## Σ27(115) grain boundary in Cu with C in hole 1 and O for its roomy atom and its tight atom taken out
r2SCAN (our DFT code, relaxing) results
segregation energy per defect: -1.10 eV
boundary energy: -1.25 J/m²
excess volume: 1.33 Å
specific resistance: 1.555 fΩ m²

## Mo Σ7(123) GB + V_Mo (loose site) + V_Mo (tight site)
r2SCAN (our DFT code, relaxing) results
segregation energy per defect: -3.09 eV
boundary energy: 2.03 J/m²
excess volume: 0.254 Å
specific resistance: 0.7472 fΩ m²

## Sb for Si in plane 2 (site 2, with 2 Ge and 2 Si as neighbours) at a contact of amorphous Ni0.50(Si,Ge)0.50 on Si0.5Ge0.5, sample 1
r2SCAN (VASP, relaxed) results
segregation energy from the bulk: -0.859 eV
shift of the electron barrier: -0.289 eV
volume added by the dopant: 9.75 Å³

## As for Si in plane 5 (site 1, with 1 Ge and 3 Si as neighbours) at a contact of amorphous Ti0.50(Si,Ge)0.50 on Si0.5Ge0.5, wide sample 2
a tunnelling model on r2SCAN (VASP, relaxed) results
log10 of the contact resistivity in Ω cm²: -9.27